## hexagonal Fe7Si4 (P-6m2, no. 187)
DFT-LDA results
electronic density of states near the Fermi level (within about 0.4 eV): 1.048 states/eV per atom
spin polarization ratio near the Fermi energy: -28.48 %
maximum local spin moment: 2.022 Bohr magnetons